Simulation summary

* HfTi2N3 (10-12) (space group P-3m1, no. 164), slab: large: r²SCAN H adsorption energy (r2SCAN) -0.54 eV
* NaNi2SbAs2 (space group P63/mmc), (0001) surface, slab: large: r²SCAN H adsorption energy (r2SCAN) 0.00 eV
* Rh3In3Sn (001) (space group P21/m, no. 11), slab: large: r²SCAN H adsorption energy (r2SCAN) -0.36 eV, S adsorption energy (r2SCAN) -0.84 eV, r2SCAN adsorption energy of H relative to that of S 0.48 eV
* Mg3B4 (010) (space group Immm, no. 71): r²SCAN H adsorption energy (r2SCAN) -0.82 eV, r²SCAN adsorption energy of CH3 0.60 eV, r²SCAN adsorption energy difference ΔE_H − ΔE_CH3 -1.42 eV
* LuZrN2 (001) (space group P4/nmm, no. 129), slab: large: r²SCAN H adsorption energy (r2SCAN) 0.12 eV
* IrGe4 (10-11) (space group P3121, no. 152), slab: large: r²SCAN H adsorption energy (r2SCAN) -0.47 eV, r²SCAN adsorption energy of OOH 2.84 eV, r²SCAN adsorption energy difference ΔE_H − ΔE_OOH -3.31 eV
* IrGe (011) (space group Pnma, no. 62), slab: large: r²SCAN H adsorption energy (r2SCAN) -0.59 eV, r²SCAN adsorption energy of OOH 3.26 eV, r²SCAN adsorption energy difference ΔE_H − ΔE_OOH -3.84 eV
* NiAs-type PtSn (space group P63/mmc), (10-10) surface: r²SCAN H adsorption energy (r2SCAN) -0.23 eV
* NiPtGe3 (0001) (space group P-3m1, no. 164): r²SCAN H adsorption energy (r2SCAN) -0.23 eV
* MnP-type cobalt monophosphide (011): r²SCAN H adsorption energy (r2SCAN) -0.20 eV, r²SCAN adsorption energy of CO -0.99 eV, r²SCAN adsorption energy difference ΔE_H − ΔE_CO 0.79 eV
* La2IrCl2 (0001) (space group P-3m1, no. 164), slab: large: r²SCAN H adsorption energy (r2SCAN) -0.46 eV, r²SCAN adsorption energy of CO -0.03 eV, r²SCAN adsorption energy difference ΔE_H − ΔE_CO -0.43 eV
* HfPd2Pt6 (space group P63/mcm), (0001) surface, slab: large: r²SCAN H adsorption energy (r2SCAN) -0.41 eV, r²SCAN adsorption energy of OH 1.07 eV, r²SCAN adsorption energy difference ΔE_H − ΔE_OH -1.48 eV